## InNi2O6Sb in R3
r2SCAN+U results
m_e*: 0.31 m_0

## C13H8AgF3N2O3S2 in P-1
r2SCAN+rVV10 results
mean atoms-in-molecules (AIM) charge on F: -0.68 e

## NiPtSr in P6_3/mmc
r2SCAN results
mean atoms-in-molecules (AIM) charge on Sr: 1.41 e
mean atoms-in-molecules (AIM) charge on Ni: -0.21 e
mean atoms-in-molecules (AIM) charge on Pt: -1.20 e

## Ba8Bi4O24Zr3 in I4/mmm
r2SCAN results
ab-plane effective electron mass: 0.45 m_0
electron m* (∥ c): 1.1 m_0